| Crystal | System | Method | Remark | log10 of the relative uptake rate on Ru(0001) versus HfO2 at 150 °C | log10 of the relative uptake rate on Ru(0001) versus HfO2 at 250 °C | log10 of the relative uptake rate on Ru(0001) versus HfO2 at 350 °C |
|---|---|---|---|---|---|---|
| pair of bare Ru(0001) and, as its reference, amorphous HfO2 with 6.7 OH/nm² | initial uptake of bis(ethylcyclopentadienyl)ruthenium after the inhibitor acetic acid (100 Pa; a layer with a one-molecule gap in each cell wherever it stays), 10 Pa precursor partial pressure | transition-state theory on optB88-vdW//r2SCAN+rVV10 (no better than guessing on published processes) | r2SCAN+rVV10 missed its lab check on sticking probabilities; first steps on ideal surfaces, not a film's selectivity; one patch of a glass that a learned potential made; this approach missed its lab check on selectivity; uptake on HfO2 is rough; uptake on Ru(0001) is rough | 17.0 | 12.8 | 10.4 |